DFT results

Formula	Symmetry	Case	Theory	Remark	Result
In3GaSe3S	P3m1	under uniaxial strain of +0.8% in the [11-20] direction	PBE+D3(BJ)	-	harmonic average of the effective mass of holes over crystal directions 0.131 mₑ; ΔE vs. the undeformed cell 0.335 meV/atom; stress along the uniaxial loading direction (positive for tension) 0.500 GPa
silver copper bromide (AgCuBr2)	R3m	under uniaxial strain of +1.5% in the [0001] direction	revPBE	-	harmonic average of the effective mass of holes over crystal directions 0.929 mₑ; ΔE vs. the undeformed cell 0.617 meV/atom; stress along the uniaxial loading direction (positive for tension) 0.466 GPa
barium lead hafnium oxide (BaPbHf2O6)	Cm	-	r²SCAN	doubtful	harmonic average of the effective mass of holes over crystal directions 1.684 mₑ
Li2TaSbO6	R-3	-	GGA-PBEsol	-	harmonic average of the effective mass of holes over crystal directions 2.074 mₑ; Hill shear modulus 104.5 GPa; modulus of elasticity (Hill average) 256.2 GPa; stiffness matrix element C11 279.7 GPa; stiffness matrix element C12 60.27 GPa
tantalum niobium oxide (Ta3NbO10)	Pm	-	GGA-PBE	-	harmonic average of the effective mass of holes over crystal directions 2.026 mₑ
yttrium indium aluminum nitride (Y2InAl2N5)	R3m	keeping the Sc2InAl2N5 lattice	GGA-PBEsol	-	harmonic average of the effective mass of holes over crystal directions 0.621 mₑ
Te2V2O9	Fdd2	-	r²SCAN	doubtful	harmonic average of the effective mass of holes over crystal directions 2.715 mₑ
barium zirconium titanium oxide (Ba2ZrTiO6)	P4/mmm	(100) biaxial strain, ε = +3%	revTPSS	doubtful	harmonic average of the effective mass of holes over crystal directions 1.246 mₑ